Simulation summary

Task: estimate the r2SCAN+U result for Cs2PuF6 [#164].
Answer: opposite-spin valence band edge below the VBM 2.10 eV and fully spin-polarised energy range at the bottom of the conduction band 0.99 eV

Q: What does r2SCAN+U give for CsNpO2(CO3) [#194]?
A: The opposite-spin valence band edge below the VBM is 1.34 eV and the fully spin-polarised energy range at the bottom of the conduction band is 0.27 eV.

Task: estimate the r2SCAN result for Cs3CmF6 [#14].
Answer: opposite-spin valence band edge below the VBM 2.60 eV and fully spin-polarised energy range at the bottom of the conduction band 0.12 eV

Q: What does r2SCAN+rVV10 give for C12H32Cl2CuN4O8 [P-1]?
A: The opposite-spin valence band edge below the VBM is 1.52 eV and the fully spin-polarised energy range at the bottom of the conduction band is 3.08 eV.

Q: What does r2SCAN give for AgPd2F6 [#12]?
A: The opposite-spin valence band edge below the VBM is 0.05 eV and the fully spin-polarised energy range at the bottom of the conduction band is 1.25 eV.

Task: estimate the r2SCAN+U result for YCrSnO6 [Cc].
Answer: opposite-spin valence band edge below the VBM 0.40 eV and fully spin-polarised energy range at the bottom of the conduction band 1.28 eV

Q: What does r2SCAN+U give for RbIn2NpCl6 [#146]?
A: The opposite-spin valence band edge below the VBM is 0.79 eV and the fully spin-polarised energy range at the bottom of the conduction band is 0.36 eV.

Q: What does r2SCAN+U give for NiCrO4 [#12]?
A: The opposite-spin valence band edge below the VBM is 0.23 eV and the fully spin-polarised energy range at the bottom of the conduction band is 0.02 eV.